Computed values

## AlH(CH$_{3}$)Cl adsorbate on the Al/Ir-terminated IrAl(110) facet
rev-vdW-DF2 results
remark: a bond is so stretched that an adsorbate may be little more than its pieces
d$_{min}$(Al–Ir), adsorbate Al to surface Ir: 2.49 angstrom
shortest Al_ads–Al_surf distance: 2.87 angstrom
d$_{min}$(Cl–Al), adsorbate Cl to surface Al: 2.50 angstrom
d$_{min}$(H–Ir), adsorbate H to surface Ir: 1.64 angstrom
Al–C bond length in the adsorbate: 1.96 angstrom
C–H bond length in the adsorbate: 1.10 angstrom